DFT results

## Cd2PaVO6 in R3
HSE06 hybrid DFT results
computed least direct gap: 2.68 eV